DFT results

isolated Zn atom on substrate-free 1H-MoS2 single layer with a same-side S vacancy pair on nearest-neighbour sites of the upper face (adsorption geometry, approach from the underside) was studied in r2SCAN+rVV10, where its Zn Bader charge equals 0.13 e, its Hirshfeld magnetic moment of Zn equals 0.00 μ_B, its total magnetisation equals 0 μ_B and its d_min(Zn–S) equals 3.14 angstrom.